Computed values

When a (010)-oriented surface of C14H16CuN6S2 (Cmc21) (outermost layer N, subsurface 2 H) is calculated with r²SCAN+rVV10, the surface energy is 0.14 J m⁻².
We ran r²SCAN on a (001)-oriented surface of LiSrN (P42/mmc) (outermost layer half a layer of LiN, subsurface Sr) and found that its surface energy is 0.92 J m⁻².
We ran r²SCAN on the (10-12) surface of Pb5(PO4)3Cl (P63/m) (ending in O (out of Pb2O) over O (out of Pb2O2), O, half a plane of Pb2P2O2, Pb2O (out of Pb2O2), 2 Pb (out of Pb2O) and O) and found that its surface energy is 0.41 J m⁻².
In experiments on SiO2 (amorphous), the mean surface energy is 0.27 J/m² (surface enthalpy). We ran r²SCAN on a (001)-oriented surface of SiO2 (P21/c) (outermost layer O, subsurface SiO) and found that its surface energy is 1.72 J m⁻².
We ran r²SCAN on a (001)-oriented surface of Tm3Os (Pnma) (outermost layer Os, subsurface Tm) and found that its surface energy is 1.49 J m⁻².
When a (001)-oriented surface of KBrO4 (Pnma) (outermost layer O, subsurface O and K) is calculated with r²SCAN, the surface energy is 0.15 J m⁻².
We ran r²SCAN on the (103) surface of tetragonal Ba2YCu3O6 (P4/mmm) (ending in O over O and O) and found that its surface energy is 0.93 J m⁻².
We ran r²SCAN+rVV10 on a (10-11)-oriented surface of La5Sb3Br (P63/mcm) (outermost layer half a layer of Br, subsurface La) and found that its surface energy is 0.98 J m⁻².
When a (101)-oriented surface of tetragonal PtO (outermost layer O, subsurface 2 Pt) is calculated with r²SCAN, the surface energy is 1.15 J m⁻².
We ran r²SCAN+rVV10 on a (010)-oriented surface of C14H28Cu2O20 (P-1) (outermost layer H (out of HO), subsurface H, H (out of H2O), HO (out of H2O), O (out of HO) and H) and found that its surface energy is 0.28 J m⁻².
When the (110) surface of Pr2AlGe6 (C2/m) (ending in 2 Ge over Ge) is calculated with r²SCAN, the surface energy is 0.94 J m⁻².
When the (001) surface of C14H13AgBF4N5 (P-1) (ending in H (out of CH) over H (out of AgH), Ag (out of AgH), C (out of CH) and C) is calculated with r²SCAN+rVV10, the surface energy is 0.37 J m⁻².
We ran r²SCAN on a (121)-oriented surface of ordered Ba0.8Sr0.2F2 (I4/m) (outermost layer F, subsurface 4 F) and found that its surface energy is 0.35 J m⁻².
When the (100) surface of AlVSbO6 (P42nm) (ending in 3 O over AlVSb) is calculated with r²SCAN+U, the surface energy is 1.37 J m⁻².
When a (100)-oriented surface of Ba2Pd2Ga3 (C2/m) (outermost layer half a layer of Ga, subsurface Pd) is calculated with r²SCAN, the surface energy is 0.75 J m⁻².
When a (110)-oriented surface of ZnGaON (Pmc21) (outermost layer ZnGaON, subsurface ZnGaON) is calculated with r²SCAN, the surface energy is 1.64 J m⁻².